r²SCAN+rVV10 run on ZnSiTe3 (space group C2/m) finished: formation energy = -0.20 eV/atom